First-principles data

r²SCAN+D3(BJ) gives OsO4 [I-42m] an electron effective mass m* of 1.88 m₀. GGA-PBEsol predicts that NiCs2F5 [P4/mmm] (remark: doubtful) has an electron effective mass m* of 6.39 m₀. GGA-PBEsol gives Co6IrCu2Ru6 [Cm] (+1.6% uniaxial strain along [001], other dimensions held) (remark: not the ground state; doubtful: two programs disagree under PBEsol) a magnetic moment per atom of 0.5 μB/atom. HSE06 gives CaNbVO6 [P-1] (P-1 order with 33% unlike pairs) a median energy of optical transitions of 8.296 eV. MACE-MPA-0 (machine-learned potential) predicts that ThCuPO [P4/nmm] (+1% biaxial strain in the (110) plane) has a ΔE vs. the undeformed cell of 1.919 meV/atom and an average in-plane normal stress (+ tensile, − compressive) of 1.958 GPa. r²SCAN predicts that Ge3Pb3C4 [R3m] has an E_form of 1.1 eV atom⁻¹. r²SCAN+D3(BJ) gives CS2 [Pbcn] (at 1.5 GPa) a calculated VBM–CBM gap of 2.6 eV. HSE06 predicts that GdLi3Sb2 [P-3m1] has a calculated VBM–CBM gap of 0.0 eV. r²SCAN predicts that BiTl2O5 [C2/c] (-1.5% uniaxial strain along [100]) has a volume of 15 Å³ per atom. HSE06 gives Pt4Cs2SeS5 [Cm] a calculated lowest direct band-gap energy E_dir of 2.181 eV. GGA-PBEsol gives GaPO4 [P6222] an electron effective mass m* of 0.49 m₀. HSE12s gives GdVO4 [P4/nbm] a calculated VBM–CBM gap of 4.2 eV. GGA-PBEsol gives AuCo3Hf4 [Pm] a density of states within about 0.2 eV of the Fermi energy of 0.702 states/eV per atom. optB88-vdW gives Ba2SrTe3 [P-3m1] a calculated lowest direct band-gap energy E_dir of 2.557 eV. LDA gives RhCa2O4 [I4/mmm] a magnetic moment per atom of 0.0 μB/atom. r²SCAN gives Sn3Pd8 [C2/m] (+4.5% uniaxial strain along [100]) (remark: doubtful: the average over energy may be far from the value at the Fermi level itself, and can even change the other way) a density of states within about 0.4 eV of the Fermi energy of 0.427 states/eV per atom.